Calculated properties

HSE06+SOC run on AlAs0.4375P0.4375Sb0.125/InAlAs (6.25% In) heterojunction on a (001) In0.0625Al0.9375As substrate finished: ΔEc (In0.0625Al0.9375As relative to AlAs0.4375P0.4375Sb0.125) = 0.209 eV, ΔEv (AlAs0.4375P0.4375Sb0.125 relative to In0.0625Al0.9375As) = 0.097 eV, calculated Eg(AlAs0.4375P0.4375Sb0.125) = 1.667 eV, calculated Eg(In0.0625Al0.9375As) = 1.973 eV
HSE06+SOC run on Ge/GaAsP (31.25% P) heterojunction on a (110) ZnSe substrate (remark: this method failed a lab check: barrier for electrons) finished: ΔEc (GaAs0.6875P0.3125 relative to Ge) = 0.126 eV